monoclinic KBiTi2O6 (space group C2/m), with the lattice vectors of KBiZr2O6
functional: r2SCAN+D3(BJ)
harmonic mean of the directional hole effective masses: 0.724 m_0

rhombohedral SnSi6C7 (space group R3m), (11-20)-plane biaxial strain: +1%
functional: GFN1-xTB (tight binding)
harmonic mean of the directional hole effective masses: 1.337 m_0

rhombohedral NaLiNb2O6 (space group R3), under uniaxial strain of -2.4% in the [0001] direction, other dimensions fixed
functional: DFT (PBEsol)
harmonic mean of the directional hole effective masses: 2.485 m_0
strain energy per atom: 4.605 meV atom⁻¹
uniaxial stress (tension positive): -5.194 GPa

Sc3Ga3WO12 (space group R3)
functional: DFT (PBE)
remark: doubtful
harmonic mean of the directional hole effective masses: 2.704 m_0